{"formula": "intermetallic Ti5In4", "sg": "I4/mmm", "case": "+2.25% shear strain between [100] and [001]", "xc": "r2SCAN", "DOS near EF (about ±0.2 eV) [states/eV per atom]": 0.633, "strain energy per atom [meV atom⁻¹]": 2.275, "shear stress [GPa]": 1.683}
{"formula": "Hg2PoTe", "sg": "P4/mmm", "case": "+3% uniaxial strain along [110], other dimensions held", "xc": "r2SCAN", "lowest zone-center optical phonon frequency (negative if imaginary) [cm⁻¹]": 12.60}
{"formula": "C14H10Cl4FeO2S7", "sg": "P-1", "case": "at 4 GPa", "xc": "r2SCAN+D3(BJ)", "lowest zone-center optical phonon frequency (negative if imaginary) [cm⁻¹]": 34.60}
{"formula": "hafnium indium phosphide (Hf3InP)", "sg": "Cmcm", "xc": "v2-sregTM", "DOS near EF (about ±0.2 eV) [states/eV per atom]": 0.661}